Computed values

According to PBE0-D3(BJ)/SMD//B3LYP-D4, the aqueous reaction SiH(OH)(CH3)(SiH3) + H2O → Si(OH)2(CH3)(SiH3) + H2 (undissociated molecules at 1 mol/L in pure water, no explicit solvent) (remark: checked against only a few measurements) has a Gibbs energy of reaction at 25 °C of -76.2 kJ/mol. According to ωB97M-V/C-PCM//B3LYP-D4, the aqueous reaction with reactants H2O2 and Si(OH)3(OHfF3) and products HfF3(OOH) and Si(OH)4 (1 M undissociated species in pure water, implicit solvent only) (remark: checked against only a few measurements) has a Gibbs energy of reaction at 25 °C of 3.2 kJ/mol. According to DLPNO-CCSD(T)/CBS//B3LYP-D4 plus ωB97M-V/SMD solvation, the aqueous reaction with reactants HCl and Ge(OH)2(SiH3)2 and products GeCl(OH)2(SiH3) and SiH4 (1 M undissociated species in pure water, implicit solvent only) (remark: checked against only a few measurements) has a Gibbs energy of reaction at 25 °C of -74.4 kJ/mol. According to ωB97M-V/SMD//B3LYP-D4, the aqueous reaction H2O + H14OSi9 (SMILES O[Si]12[SiH2][SiH]3[SiH2][SiH]([SiH2][SiH]1[SiH2]3)[SiH2]2) → H16O2Si9 (SMILES O[Si]1(O)[SiH2][SiH]2[SiH2][SiH2][SiH2][SiH]([SiH2]2)[SiH2]1) (undissociated molecules at 1 mol/L in pure water, no explicit solvent) (remark: checked against only a few measurements) has a Gibbs energy of reaction at 25 °C of -75.3 kJ/mol and an electronic energy of reaction of -95.9 kJ/mol. According to PBE0-D3(BJ)/SMD//B3LYP-D4, the aqueous reaction SiF3(OSi(OSiH3)3) + H2O → SiF3(OH) + Si(OH)(OSiH3)3 (undissociated molecules at 1 mol/L in pure water, no explicit solvent) (remark: checked against only a few measurements) has a Gibbs energy of reaction at 25 °C of -3.5 kJ/mol. According to LC-ωPBE-D3(BJ)/SMD//B3LYP-D4, the aqueous reaction with reactants SiH2(CH3)(SiH2OH) and H2O2 and products SiH2(CH3)(OSiH2OH) and H2O (1 M undissociated species in pure water, implicit solvent only) (remark: checked against only a few measurements) has a Gibbs energy of reaction at 25 °C of -537.9 kJ/mol. At the ωB97M-V/SMD//B3LYP-D4 level, the aqueous reaction with reactants HCl and SiH(OSiH3)3 and products H2 and SiCl(OSiH3)3 (1 M undissociated species in pure water, implicit solvent only) (remark: checked against only a few measurements) shows a Gibbs energy of reaction at 25 °C of -75.9 kJ/mol and an electronic energy of reaction of -74.1 kJ/mol. At the ωB97M-V/C-PCM//B3LYP-D4 level, the aqueous reaction HF + [Si(OH)3(OAl(OH)3)]⁻ → Si(OH)4 + [AlF(OH)3]⁻ (1 M undissociated species in pure water, implicit solvent only) (remark: checked against only a few measurements; continuum solvation is poor at so high a charge) shows a Gibbs energy of reaction at 25 °C of -36.6 kJ/mol.